Computed values

* FeCo2S4 in I41/amd, neutral S vacancy, 28-atom cell, from the pure elements: DFT-HSE06 (remark: doubtful: it includes the strain energy of another functional's geometry) E_form -7.7 eV
* Au in #166, (0001) facet, d_slab = 21.4 Å: optPBE-vdW surface energy 0.9 J m⁻² [experiment: Au (fcc, Fm-3m): mean surface energy = 1.4 J/m²]
* NiO2 in P63mc, sheet, 1 layer: r2SCAN+D3(BJ) electron affinity 6.9 eV
* FeCoPt in Imm2: DFT-PBEsol formation energy per atom -0.1 eV/atom